With RPBE//r2SCAN+rVV10, we obtain for the reaction SiH2Cl2(g) → SiH2Cl* + Cl* (dissociative adsorption; the two halves go to facing atoms of two dimer rows) at whichever two nearby dimer atoms give the lowest path (bare Si and bare Si) on clean dimer-reconstructed Si(001)-2×1, four dimers per supercell (periodic surface cell, 1.18 nm²) (remark: not checked against measurements) an adsorption energy before reaction (negative if bound) of 0.10 eV and an energy of the product at the best site found, relative to the separated reactants of -1.55 eV.